Simulation summary

| crystal | symmetry | theory | result |
|---|---|---|---|
| ZrSnO$_4$ | I4$_1$/a | PBE | density 6.436 g/cm³; mean distance to the nearest neighbour 2.027 Å; lattice constant a 5.129 Å; lattice constant c 10.75 Å; mean distance from Sn to its 4 nearest neighbours 2.004 Å; mean distance from Zr to its 4 nearest neighbours 2.141 Å |
| In$_2$AlBP$_4$ | Cm | PBEsol | density 4.004 g/cm³; mean distance to the nearest neighbour 2.216 Å; lattice constant a 12.88 Å; lattice constant b 3.821 Å; lattice constant c 6.684 Å; β of the conventional cell 99.29 ° |
| HfZr2VN4 | Cmmm | PBEsol | density 8.816 g/cm³; mean distance to the nearest neighbour 2.218 Å; lattice constant a 6.256 Å; lattice constant b 8.895 Å; lattice constant c 3.168 Å; mean distance from Hf to its 6 nearest neighbours 2.238 Å |
| Mg$_2$ZnCdTe$_4$ | Pm | PBEsol | density 4.759 g/cm³; mean distance to the nearest neighbour 2.711 Å; mean distance from Cd to its 4 nearest neighbours 2.805 Å; mean distance from Zn to its 4 nearest neighbours 2.669 Å |
| In$_2$HfSiO$_7$ | Cm | PBE | density 5.914 g/cm³; mean distance to the nearest neighbour 1.845 Å; lattice constant a 6.648 Å; lattice constant b 8.956 Å; lattice constant c 5.271 Å; β of the conventional cell 101.3 ° |
| HfZr2TiO8 | I-4 | PBEsol | density 6.854 g/cm³; mean distance to the nearest neighbour 1.973 Å; lattice constant a 5.011 Å; lattice constant c 10.36 Å; mean distance from Ti to its 4 nearest neighbours 1.854 Å |
| ScSn$_2$SbSe$_5$ | P3m1 | rVV10 | density 5.394 g/cm³; mean distance to the nearest neighbour 2.859 Å; lattice constant a 4.127 Å; lattice constant c 16.68 Å; mean distance from Sn to its 6 nearest neighbours 3.028 Å |
| Cd$_3$HgSe$_4$ | Pc | r2SCAN | density 6.083 g/cm³; mean distance to the nearest neighbour 2.660 Å; lattice constant a 7.105 Å; lattice constant b 8.703 Å; lattice constant c 7.538 Å; β of the conventional cell 90.01 ° |
| Hf$_5$GeN$_8$ | R$\bar{3}$m | r2SCAN | density 10.10 g/cm³; mean distance to the nearest neighbour 2.081 Å; lattice constant a 6.370 Å; lattice constant c 15.12 Å; mean distance from Ge to its 4 nearest neighbours 2.098 Å; mean distance from Hf to its 4 nearest neighbours 2.129 Å |
| TaNbTe$_5$Se$_3$ | P1 | PBEsol | density 7.283 g/cm³; mean distance to the nearest neighbour 2.739 Å; lattice constant a 6.211 Å; lattice constant b 6.365 Å; lattice constant c 6.627 Å; mean distance from Te to its 5 nearest neighbours 2.992 Å |
| V$_2$TaNbO$_8$ | Pm | LDA | density 6.633 g/cm³; mean distance to the nearest neighbour 1.909 Å; lattice constant a 4.627 Å; lattice constant b 2.939 Å; lattice constant c 9.275 Å; β of the conventional cell 90.18 ° |
| K2TlLi3I3Br3 | Cm | PBEsol | density 4.261 g/cm³; mean distance to the nearest neighbour 2.979 Å; lattice constant a 7.458 Å; lattice constant b 12.92 Å; lattice constant c 7.873 Å; β of the conventional cell 108.4 ° |
| La$_9$Pd$_2$Pt$_4$ | P1 | r2SCAN | density 8.868 g/cm³; mean distance to the nearest neighbour 3.002 Å; lattice constant a 7.799 Å; lattice constant b 7.856 Å; lattice constant c 7.862 Å; mean distance from Pt to its 9 nearest neighbours 3.142 Å |
| Hf2SiGeO8 | Cmmm | PBEsol | density 7.718 g/cm³; mean distance to the nearest neighbour 1.871 Å; lattice constant a 6.414 Å; lattice constant b 6.555 Å; lattice constant c 5.994 Å; mean distance from Hf to its 6 nearest neighbours 2.053 Å |
| HfSn$_3$O$_8$ | C2 | PBE | density 3.577 g/cm³; mean distance to the nearest neighbour 1.953 Å; lattice constant a 8.455 Å; lattice constant b 8.665 Å; lattice constant c 8.398 Å; β of the conventional cell 90.37 ° |
| HfZrTi$_2$O$_8$ | Imm2 | PBE | density 5.794 g/cm³; mean distance to the nearest neighbour 1.983 Å; lattice constant a 6.737 Å; lattice constant b 6.752 Å; lattice constant c 6.218 Å; mean distance from Zr to its 6 nearest neighbours 2.100 Å |